First-principles data

We ran r2SCAN on SrBi2O6 [P-31m, trigonal] (+3% isotropic strain within the (10-10) plane) and found that its lowest ω_opt(Γ) (< 0 if imaginary) is 86.24 1/cm.
We ran PET-OMat-S+D3(BJ) (machine-learned potential) on HfSn2GeO8 [Imm2, orthorhombic] and found that its lowest ω_opt(Γ) (< 0 if imaginary) is 64.91 1/cm, its orientation-averaged phonon thermal conductivity at room temperature is 14.98 W/(m K) and its average lattice thermal conductivity of the isotopically pure crystal at room temperature is 15.29 W/(m K).